Compound, Symmetry, Method, Remark, Result
TiVGe2, Pmm2, SevenNet-0 (machine-learned potential), doubtful: it relaxed to a cell whose proportions differ from the given one's by over 8%, G_VRH 29.13 GPa; polycrystalline Young's modulus (Hill) 80.70 GPa; VRH Poisson's ratio 0.385; isotropic aggregate VP 4.938 km s⁻¹; S-wave velocity of the polycrystalline material 2.133 km s⁻¹; Debye temperature (elastic) 285.8 K
NbAs, I41md, r2SCAN meta-GGA, doubtful, G_VRH 91.55 GPa; polycrystalline Young's modulus (Hill) 233.2 GPa; C11 284.5 GPa; C12 152.7 GPa; C13 107.3 GPa; C33 252.6 GPa
ZrTa2W3C6, Cm, PET-OMat-S (machine-learned potential), -, G_VRH 171.4 GPa; polycrystalline Young's modulus (Hill) 433.6 GPa
HgS2Zn, "P3m1, No. 156", Stillinger-Weber (force field), -, G_VRH 27.97 GPa; polycrystalline Young's modulus (Hill) 75.65 GPa; C11 129.4 GPa; C12 66.76 GPa; C13 62.34 GPa; C33 127.4 GPa
Cd3HgS2Se2, "Pmm2, No. 25", Stillinger-Weber (force field), -, G_VRH 31.81 GPa; polycrystalline Young's modulus (Hill) 80.61 GPa; VRH Poisson's ratio 0.267; isotropic aggregate VP 4.087 km s⁻¹; S-wave velocity of the polycrystalline material 2.304 km s⁻¹; Debye temperature (elastic) 256.5 K
In2GaP3, Imm2, DFT-LDA, -, G_VRH 39.50 GPa; polycrystalline Young's modulus (Hill) 101.1 GPa; VRH Poisson's ratio 0.279; Vickers hardness (empirical model) 5.964 GPa; isotropic aggregate VP 5.224 km s⁻¹
GeI2La2, "R-3m, No. 166", DFT-LDA, -, G_VRH 14.87 GPa; polycrystalline Young's modulus (Hill) 37.48 GPa; C11 63.95 GPa; C12 18.42 GPa; C13 12.93 GPa
IrMn3Mo3Pt, "Pm, No. 6", PET-OMat-S (machine-learned potential), -, G_VRH 104.4 GPa; polycrystalline Young's modulus (Hill) 273.5 GPa; VRH Poisson's ratio 0.309; isotropic aggregate VP 5.442 km s⁻¹; S-wave velocity of the polycrystalline material 2.859 km s⁻¹; Debye temperature (elastic) 398.3 K
Ge2Pd6Si, "P-6, No. 174", PET-OMat-S (machine-learned potential), -, G_VRH 42.05 GPa; polycrystalline Young's modulus (Hill) 115.3 GPa; C11 211.0 GPa; C12 138.4 GPa; C13 132.2 GPa; C33 152.1 GPa
BaO6SrZr2, "Fm-3m, No. 225", SevenNet-0 (machine-learned potential), -, G_VRH 87.35 GPa; polycrystalline Young's modulus (Hill) 220.6 GPa; C11 298.2 GPa; C12 83.28 GPa; C44 76.03 GPa; VRH Poisson's ratio 0.263
GeI3K, "Pm-3m, No. 221", PET-OMat-S (machine-learned potential), -, G_VRH 10.57 GPa; polycrystalline Young's modulus (Hill) 27.21 GPa; C11 41.91 GPa; C12 11.01 GPa; C44 8.16 GPa; VRH Poisson's ratio 0.287
K2S3, "Pnma, No. 62", PET-OMAD-S (machine-learned potential), -, G_VRH 8.31 GPa; polycrystalline Young's modulus (Hill) 21.56 GPa; VRH Poisson's ratio 0.298; isotropic aggregate VP 3.608 km s⁻¹; S-wave velocity of the polycrystalline material 1.936 km s⁻¹; Debye temperature (elastic) 216.9 K
N3Sc2Y, "C2/m, No. 12", PET-MAD-S 1.6 (machine-learned potential), -, G_VRH 140.3 GPa; polycrystalline Young's modulus (Hill) 328.9 GPa
ErFeNiSi2, "I-4m2, No. 119", MACE-MPA-0 (machine-learned potential), -, G_VRH 75.51 GPa; polycrystalline Young's modulus (Hill) 190.7 GPa; C11 231.2 GPa; C12 63.24 GPa; C13 102.7 GPa; C33 208.2 GPa
Ga5AlN4As2, P3m1, PET-MAD-S 1.6 (machine-learned potential), -, G_VRH 58.60 GPa; polycrystalline Young's modulus (Hill) 151.6 GPa; C11 186.3 GPa; C12 79.97 GPa; C13 79.44 GPa; C33 259.9 GPa
monoclinic InSe, "C2/m, No. 12", optB88-vdW, -, G_VRH 15.55 GPa; polycrystalline Young's modulus (Hill) 39.02 GPa; energy relative to the P63/mmc phase 10.10 meV per atom; VRH Poisson's ratio 0.255